Computed values

MACE-MPA-0 (machine-learned potential) gives Hg$_{2}$SeTe (I2$_{1}$2$_{1}$2$_{1}$) a mean atomic volume of 34.0 Å3/atom.
LDA predicts that GaS$_{2}$ (P-1) (remark: doubtful: it includes the strain energy of another functional's geometry) has an enthalpy of formation of -0.53 eV atom⁻¹.
PBEsol predicts that MgTiFe$_{4}$ (F-43m) (-0.5% uniaxial deformation along [111]) (remark: doubtful) has a magnetic moment per atom of 0.88 μB per atom.
r2SCAN predicts that PdPt4 (C2/m) (+0.5% uniaxial strain along [010]) has a mean atomic volume of 15.3 Å3/atom.
HSE06 predicts that AgNiF$_{4}$ (P2$_{1}$/c) (up-down-up-down spin configuration) has a max. atomic spin moment m$_{s}$ of 1.719 μ_B.
MS0 gives CaPdSi (P2$_{1}$/c) (remark: doubtful: it includes the strain energy of another functional's geometry) an enthalpy of formation of -0.70 eV atom⁻¹.
MN15-L gives NaScAs2O7 (C2) a calculated E$_{g}$ of 4.81 eV.
PBEsol predicts that BaSnS$_{3}$ (Pm-3m) (12 GPa) has a D(E) averaged from about 0.2 eV below to about 0.2 eV above E$_{F}$ of 0.326 states/eV per atom, a G$_{VRH}$ of 48.89 GPa, a Young's modulus E in the Hill approximation of 128.3 GPa, a C$_{11}$ of 225.8 GPa, a C$_{12}$ of 58.21 GPa and a C$_{44}$ of 33.55 GPa.
r2SCAN predicts that LuAgOSe (P4/nmm) has a θ$_{D}$ from elastic constants of 274.7 K.
optPBE-vdW predicts that Na2ScBiSe2S2 (P2/m) has a calculated E$_{g}$ of 1.67 eV.
PBE0 gives Sn2Si5C (I-4) (+1.2% biaxial strain in the (001) plane) a calculated min. direct gap of 1.457 eV.
r2SCAN-L predicts that BiGa$_{2}$AlN$_{4}$ (Ama2) has a m$_{e}$* of 0.50 m0.
rVV10 gives C5H5NO3S (P21/c) (at 4 GPa) a calculated E$_{g}$ of 2.68 eV.
PBEsol+DMFT predicts that Y$_{2}$Cu$_{2}$O$_{5}$ (P4$_{2}$/m) has a calculated E$_{g}$ of 1.73 eV.
PET-OMAD-S (machine-learned potential) gives YPd$_{4}$Cu$_{2}$In (R-3m) a lowest q = 0 optical phonon frequency ν$_{opt}$ (minus sign if imaginary) of 46.57 1/cm.
r2SCAN predicts that Mn$_{7}$Fe$_{2}$O$_{6}$ (C2/m) (fixed Mn$_{7}$Ga$_{2}$O$_{6}$ cell) has a D(E) averaged from about 0.4 eV below to about 0.4 eV above E$_{F}$ of 0.349 states/eV per atom, a spin polarization ratio near the Fermi energy of -34.09 % and a max. atomic spin moment m$_{s}$ of 3.750 μ_B.